First-principles data

When the (010) surface of CsPbBr3 (Pnma) (4.5 Å film) is calculated with DFT (LDA), the calculated E_gap is 3.1 eV.

When a sheet of BiSbTe3 (R3m) (2 layers) is calculated with PBEsol+D3, the calculated E_gap is 0.4 eV.

When a sheet of Mo3S4SeTe (Cm) (2 layers) is calculated with r2SCAN+D3(BJ), the calculated E_gap is 1.0 eV.

We ran DFT (PBE) on the monoclinic ordered Sc0.5In0.5N(010) surface (C2/m, monoclinic) (8.2 Å thick film) and found that its calculated E_gap is 0.0 eV.

When CdSbS2Br (C2/m) is calculated with HSE06@PBE, the calculated E_gap is 2.3 eV.

We ran PBE0@PBE on the wurtzite cadmium(II) sulfide(10-10) surface (10.7 Å thick film) and found that its calculated E_gap is 3.1 eV. Measurements on bulk CdS (P63mc) find a band gap of 2.4 eV (bulk).

When the (0001) surface of α-quartz GeO2 (P3221) (11.4 Å film) is calculated with HSE06@PBE, the calculated E_gap is 5.2 eV. In the lab, bulk GeO2 (hexagonal, quartz type, P3121) shows a band gap of 6.6 eV.

When the B4 zinc(II) oxide(10-10) surface (11.2 Å thick film) is calculated with HSE06@PBE, the calculated E_gap is 2.6 eV. In the lab, bulk ZnO (hexagonal, P63mc) shows a band gap of 3.3 eV.